We ran r2SCAN on an O atom (bonded to 1 Ga and 2 Zn; 3.35 Å from the defect) at an O vacancy (charge +2; the missing O was bonded to 2 In and 1 Ga; nearest metals Ga at 2.1 Å, In at 2.4 Å, In at 2.8 Å, Ga at 3.5 Å and In at 3.8 Å) in amorphous InGaZnO4 (cooled at 270 K/ps) (remark: not checked against measurements; a learned potential made the glass; includes a lasting rearrangement of the glass; without the cell's charged background, about 0.2 eV higher per unit of positive charge; with the core hole its sign may differ) and found that its O 1s XPS binding energy shift (initial-state approximation) referenced to the mean of all O sites in the defect-free film is 0.07 eV and its O 1s BE shift (initial state only, same atom, defective minus pristine) is 0.47 eV.
When the Ru(c-CH$_{2}$CHCHCHCHCH)(C$_{6}$H$_{6}$) adsorbate on the (10$\bar{1}$1) facet of Ru is calculated with rev-vdW-DF2 (remark: this method missed its lab check), the formation energy w.r.t. Ru(s) + CH$_{4}$(g) + H$_{2}$(g) is 8.90 eV.
When the etch step (*O)3ZrF + HF(g) + H2O(g) → (*O)2ZrF2···*OH + H2O(g) (HF adding across the Zr-O back bond, with H2O as the proton's relay; Zr in place of the reacting Si atom) on hydroxylated (101) face of α-cristobalite (SiO$_{2}$) bearing 4.9 Q³ silanols per nm² (1.63 nm² supercell) is calculated with HSE06-D3(BJ)//r²SCAN+rVV10 (remark: r2SCAN+rVV10 missed its lab check on barriers; a better way to the gas may need less; a lower path may exist; no saddle was found), the overall energy barrier (largest increase from any state to a subsequent one, including desorption) is 0.81 eV.
When hexagonal LuIr$_{3}$B$_{2}$ (lutetium iridium boride) (space group P6/mmm, No. 191) (orientation-averaged, single crystal, diffuse surface scattering (p = 0)) is calculated with RPBE + a Boltzmann size-effect model (remark: not checked against measurements; its bulk resistivity comes from a calculation that missed its lab check; the phonons aren't converged; the lattice has imaginary phonons at 295 K in one or more functionals), the thin-film resistivity at 295 K and 5 nm thickness is 114 uOhm cm, the thin-film resistivity at 295 K and 10 nm thickness is 99.7 uOhm cm, the thin-film resistivity at 295 K and 20 nm thickness is 92.7 uOhm cm and the thin-film resistivity at 295 K and 50 nm thickness is 88.8 uOhm cm.
When an O atom (bonded to 2 In and 1 Ga at 1.81 to 2.09 Å) in amorphous In-Ga-Zn-O (In:Ga:Zn = 2:1:1) (non-defective cell, melt-quench realization 5) is calculated with r2SCAN (remark: such values missed their lab check; a learned potential made the glass), the C_Q(¹⁷O) is 4.37 MHz and the asymmetry η$_{Q}$ of the quadrupole coupling tensor is 0.34.
When SiGe (F-43m) with 6.25% of the Si atoms replaced by Al (1.5×10²¹ cm⁻³) (chemically ordered alloy, periodic neutral impurities, r2SCAN lattice of the undoped host, spin-orbit coupling neglected) is calculated with r2SCAN (remark: not checked against measurements), the E$_{VBM}$ − E$_{F}$ (pristine host, rigid bands, equal hole concentration) is 0.451 eV and the rigid-band DOS at E$_{F}$ of the host at the same p-type carrier concentration is 5.5e+21 per eV per cm³.
When CF$_{2}$ adsorbed on the hydroxylated (0001) surface of wurtzite ZnO with 5.6 bridging OH per nm² (molecular adsorption, coverage 0.92 nm⁻²) is calculated with r²SCAN+rVV10 (remark: the slab has an unscreened polarization field; at best metastable, as a reacted form is lower in r2SCAN+rVV10; a bond of the surface opens), the energy cost of deforming the surface to its adsorbed geometry is 1.74 eV, the adsorbate deformation energy is 0.85 eV, the interaction energy of adsorbate and substrate frozen in their adsorbed geometries is -5.14 eV, the E$_{c}$^nl contribution to E$_{ads}$ is -0.22 eV, the adsorption-induced change in zero-point energy is 0.08 eV and the highest harmonic wavenumber of the adsorbate is 1189 1/cm.
When Fe at the Al position in α-Al$_{2}$O$_{3}$ (net spin moment: 2 μB for charge +1, 3 μB for charge 0, metastable defect configuration for charge 0) is calculated with DD-r²SCAN (remark: a lower electronic state was found; such barriers missed their lab check, and real ones can be far lower), the classical activation energy for hole capture at charge 0, from the CC diagram is 0.40 eV and the Marcus hole-capture barrier, q = 0 is 0.24 eV.
We ran HSE06 on Al on Ga's site in zinc-blende GaSb (space group F-43m) (with the pure elements as reservoirs) (remark: an unsure finite-size correction; not checked against measurements) and found that its defect formation energy at mid-gap is -0.05 eV, its most stable charge state with the Fermi level at midgap is 0.00 e and its formation energy in the 0 charge state with the Fermi level at the valence band maximum is -0.05 eV.
When an O atom (bonded to 1 W at 1.85 Å and 1 Hf at 1.95 Å with an angle of 127°; 2.7 Å from the defect's centre; 1.5 Å into the orthorhombic Hf0.5Zr0.5O2 from the electrode's outer plane that the polarization points away from) at F on O's site (1.9 Å into the orthorhombic Hf0.5Zr0.5O2 from the electrode's outer plane that the polarization points away from) in a stack of W(001)/o-Hf$_{0.5}$Zr$_{0.5}$O$_{2}$/W(001) heterostructure with excess O at an areal density of 6.0 nm⁻² is calculated with PBEsol ΔSCF on r²SCAN geometries (remark: atoms' shifts narrowly missed their lab check; one small model of the interface; the stack has a lower, rebuilt form; the shift's zero is unsure by a few tenths of an eV), the core-level O 1s binding-energy shift (relative to the mean line 3 to 5.5 Å from the metal in the orthorhombic Hf0.5Zr0.5O2 without the defect) is -0.37 eV, the initial-state part of the O 1s shift (relative to the mean line 3 to 5.5 Å from the metal in the orthorhombic Hf0.5Zr0.5O2 without the defect) is 0.20 eV and the final-state (screening) part of the O 1s shift (relative to the mean line 3 to 5.5 Å from the metal in the orthorhombic Hf0.5Zr0.5O2 without the defect) is -0.57 eV.
When the reaction [C4H9S]* + HfCl4 → Cl* + [C4H9S]HfCl3 at a full inhibitor layer of butanethiol (bound by BuSH → C4H9S* + ½ H2; 5.6 per nm²) on clean TiN(100) (1.78 nm² surface unit cell) is calculated with optB88-vdW//r²SCAN+rVV10 (remark: not checked against measurements; from a constrained structure, not a true saddle; the reference layer relaxed to a lower form; the top may be a constrained point on the way into the layer), the transition-state energy relative to the separated reactants is 2.33 eV.
When the initial uptake of MoOCl4 after the inhibitor aniline (100 Pa; a layer with a one-molecule gap in each cell wherever it stays) on bare W(110) versus amorphous SiO2 with 4.1 OH per nm² (precursor at 10 Pa) is calculated with transition-state theory on rev-vdW-DF2//r²SCAN+rVV10 (no better than guessing on published processes) (remark: this method missed its lab check on sticking probabilities; first steps on ideal surfaces, not a film's selectivity; one patch of a glass that a learned potential made; the slab has a lower form; this approach missed its lab check on selectivity; uptake on W(110) may be too high), the lg of the substrate-to-substrate uptake rate ratio, W(110) divided by SiO$_{2}$, T = 250 °C is 2.3, the lg of the substrate-to-substrate uptake rate ratio, W(110) divided by SiO$_{2}$, T = 400 °C is 2.9 and the lg of the substrate-to-substrate uptake rate ratio, W(110) divided by SiO$_{2}$, T = 550 °C is 3.2.
When the gas-phase dissociation Re(OH)3 → Re(OH)2 + OH is calculated with B2GP-PLYP-D3(BJ)//ωB97X-D3(BJ) (remark: not checked against measurements; includes a large, rough spin-orbit shift; a ground state's spin is unsure), the bond strength (BDE, 0 K) is 4.13 eV.
When splitting of chemisorbed SiFI into adsorbed SiF and an iodine adatom on Si-terminated TaSi$_{2}$(10$\bar{1}$2) is calculated with r²SCAN+rVV10//rev-vdW-DF2 (remark: not checked against measurements; the surface itself rearranges), the ΔE of reaction with adsorbates at infinite separation is -0.96 eV.
When the gas-phase dissociation MoCl4(NH2) → MoCl4 + NH2 is calculated with PBE0-D3(BJ)//ωB97X-D3(BJ) (remark: not checked against measurements), the bond strength (BDE, 0 K) is 2.11 eV.
We ran ωB97M-V//PBE0-D3(BJ) on the gas-phase reaction AlH2(Me-amd) → AlH + HMe-amd (HMe-amd: N,N'-dimethylacetamidine, Me-amd: N,N'-dimethylacetamidinate) (remark: this method missed its lab check on main-group barriers; the saddle lies below the separated products; a bond opens before this saddle, over an unknown barrier) and found that its one-step enthalpy of activation, 298 K is 269.5 kJ/mol.
We ran PBEsol on the RP-type layered perovskite Ca$_{3}$Ti$_{2}$O$_{7}$ (stress-free, space group Cmc21, the ideal Ruddlesden-Popper cell's axes a ≤ b, single domain at 0 K and fixed strain) (remark: the same calculation in r2SCAN+rVV10 missed its lab check; the cell is polar, so this may be a frozen ferroelectric's response) and found that its secant permittivity along b between ±1 MV/cm is 101, its induced polarization along b at 1 MV/cm (stiffer sense) is 6.12 μC cm⁻², its volumetric capacitive energy density at 1 MV cm⁻¹ along b, for the field sign giving the smaller induced polarization is 2.80 J/cm³, its induced polarization ΔP at E = 1 MV/cm in the more polarizable sense of b is 11.55 μC cm⁻² and its stored energy density at 1 MV/cm along the b axis for the softer field polarity is 6.32 J/cm³.
When W at the Ge position in zinc-blende GeSi (ordered supercell, q = 0, 2 unpaired spins) is calculated with PBEsol (remark: from a small supercell, whose images affect the defect strongly), the diagonal element of the isotropic on-site force-constant matrix of W is 16.4 eV/Å².
We ran HSE06 ΔSCF on r²SCAN+rVV10 geometries on an N atom (in H6HfN3; bonded to 2 H and Hf; accepting an H bond from N; one of 3 alike) of the adsorbed product of the step N-Hf(NH2)2(NEtMe)* + NH3 → N-Hf(NH2)3* + HNEtMe (earlier: Hf(NEtMe)4 binds at N-H and loses NEtMe as HNEtMe, then NH3 replaces the grafted group's NEtMe with NH2, releasing HNEtMe (twice)) on NH$_{2}$/NH-terminated β-Si$_{3}$N$_{4}$(0001) with 6.0 NH$_{2}$ nm⁻² and 6.0 NH nm⁻² (coverage = 0.67/nm2) (remark: not checked against measurements; the product may have lower forms) and found that its N 1s BE shift from N with 3 bonded H neighbors in NH$_{3}$ vapor is -4.23 eV.
We ran ωB97M-V//ωB97X-D3(BJ) on gaseous Pd(allyl)(OH) (name: (allyl)(hydroxo)palladium) and found that its cation relaxation energy (E$_{relaxed}$ − E$_{neutral}$ geometry) is -0.20 eV and its ΔE for anion relaxation from the neutral equilibrium structure is -0.46 eV.
When an In atom (bonded to 6 O; 2.68 Å from the defect) at interstitial H (charge +1; as a hydroxyl; nearest metals Zn at 2.5 Å, In at 2.7 Å, Zn at 2.8 Å, Ga at 3.0 Å and Zn at 3.0 Å) in amorphous In-Ga-Zn-O (In:Ga:Zn = 1:3:2) is calculated with r2SCAN (remark: not checked against measurements; a learned potential made the glass; without the cell's charged background, about 0.2 eV higher per unit of positive charge; with the core hole its sign may differ), the In 1s XPS binding energy shift (initial-state approximation) referenced to the mean of all In sites in the defect-free film is -0.20 eV and the In 1s BE shift (initial state only, same atom, defective minus pristine) is 0.40 eV.
We ran HSE06-D3(BJ)//r²SCAN+rVV10 with a CCSD(T) cluster correction on the reaction Si-H* + AlMe2Cl → Si-AlMeCl* + CH4 (ligand exchange on a hydrogen-ended surface) on H-terminated Si(100)-(2×1) with one H per dimer atom (1.18 nm² surface cell) (remark: not checked against measurements) and found that its forward barrier from the adsorbed state is 1.42 eV, its transition-state energy relative to the separated reactants is 0.78 eV, its backward activation energy from the adsorbed product complex is 1.66 eV and its overall energy barrier including desorption (largest rise from any state to a subsequent one) is 1.42 eV.
When a lone Cu adatom on the Ta-alloyed Co(0001) surface, with Ta in 25% of top-layer sites is calculated with RPBE (remark: the added element's arrangement is assumed), the d(ad–Co), shortest, most stable site is 2.43 Å, the height above the topmost atom of the clean surface at the most stable adsorption site is 1.75 Å, the net Bader charge at the lowest-energy adsorption site is -0.04 e and the abs(μ$_{spin}$) on the adatom (Hirshfeld, lowest site) is 0.05 μB.
When an In atom (bonded to 6 O; 3.02 Å from the defect) at interstitial H (charge +1; as a hydroxyl; nearest metals Ga at 2.5 Å, Ga at 2.6 Å, In at 2.7 Å, In at 3.0 Å and In at 3.0 Å) in amorphous In-Ga mixed oxide with a molar In-to-Ga ratio of 1:1 is calculated with r2SCAN (remark: such values missed their lab check, which had only other elements; a learned potential made the glass), the quadrupole coupling constant C_Q of ¹¹⁵In is 333 MHz and the asymmetry η$_{Q}$ of the quadrupole coupling tensor is 0.73.
When the second intermediate in the H$_{3}$PO$_{4}$-assisted hydrolysis of the Si–N bond of Si(NH$_{2}$)$_{2}$(OH)-N(SiH$_{3}$)$_{2}$ (silicon nitride cluster model) in aqueous solution (3 further explicit waters, etchant at 1 mol/L, associative path; at this point: adduct) is calculated with B3LYP-D4/C-PCM, the Si–N distance to the leaving group is 1.740 Å.
When polar orthorhombic (Pca21) ZrO2 with Ce on 12.5% of the cation sites ((001) film at +2% biaxial strain, one quasi-random Zr28Ce4O64 cell, single domain, axis 1 the long one and 3 along the polarization as counted from fluorite) is calculated with LDA (remark: not checked against measurements), the C11 is 293 GPa, the C22 is 361 GPa, the C33 is 331 GPa, the C23 is 123 GPa, the C13 is 103 GPa and the C12 is 107 GPa.
We ran rev-vdW-DF2 on r²SCAN+rVV10 geometries on the reaction Zn-O + H2O → Zn-OH + H-O of one molecule with one Zn-O bond in Zn$_{2}$SiO$_{4}$ (amorphous) (for the bond that gave the lowest TS in the search) (remark: barely checked against measurements; a learned potential made the glass; probably about 0.2 eV too low, to judge by coupled cluster on molecules; the search is unsure in glasses with a metal; the molecule may have easier ways to react; the attacked bond doesn't fully break; includes the molecule's move from another atom, where it may react more easily) and found that its reaction barrier measured from the molecule's most stable state beside the bond is 0.34 eV.
We ran r2SCAN on selenium replacing copper at the intrinsic stacking fault on the (111) plane in cubic Cu (space group Fm$\bar{3}$m, No. 225) and found that its Q$_{Bader}$(Se), site nearest the fault plane is -0.54 e, its d$_{min}$(Se–X) at the site nearest the fault plane, X = any neighboring atom is 2.585 Å, its Bader charge on Se in the bulk-like region far from the fault is -0.54 e, its shortest bond length of Se in the bulk-like region away from the fault is 2.584 Å and its ΔV$_{rel}$ at a site remote from the fault plane is 7.7 Å^3.
We ran HSE06 on r²SCAN+rVV10 geometries on rutile TiO$_{2}$ codoped with 2 Y_Ti and 2 F_O per 8 f.u. (lowest in energy of the arrangements tried, cell shape and volume relaxed, space group P1) (remark: not checked against measurements; the rutile cell is partly reconstructed) and found that its calculated electronic band gap is 4.32 eV.
When the aqueous reaction Si(NHSiH$_{3}$)$_{2}$(NH$_{2}$)-NH$_{2}$ + HF + H$_{3}$O⁺ (Si–N cleavage, silicon nitride cluster model) (1 M pre-complexed etchant, +3 explicit H2O, associative route, alternative to the lowest route found) is calculated with ωB97M-V/C-PCM//B3LYP-D4 (remark: this method missed its lab check; ωB97M-V's Si-N barriers are far below those from measured etch rates), the effective activation Gibbs energy at 25 °C (maximum rise above the lowest preceding minimum, reactants included) is 44.5 kJ/mol.
We ran RPBE on r²SCAN+rVV10 geometries on a lone Cd atom on free-standing graphene with a V3 trivacancy (remark: not checked against measurements; leaving the opening costs more; this method shows no barrier at that structure) and found that its E$_{b}$ for penetration through the sheet, from the most stable site is -0.24 eV.
When an isolated 0.67 nm thick (110) slab of cubic W (space group Im$\bar{3}$m, No. 229) (3 atomic planes, ordered array of 7 H adatoms per nm² on the upper surface, at 300 K, current flow in the [001] direction) is calculated with r2SCAN (remark: not checked against measurements), the ballistic electrical conductance per unit width with a rigid -0.2 eV shift of the Fermi level is 10.1 G₀/nm, the ballistic electrical conductance per unit width with a rigid -0.1 eV shift of the Fermi level is 9.05 G₀/nm, the ballistic electrical conductance per unit width with a rigid +0.1 eV shift of the Fermi level is 9.31 G₀/nm and the ballistic electrical conductance per unit width with a rigid +0.2 eV shift of the Fermi level is 10.6 G₀/nm.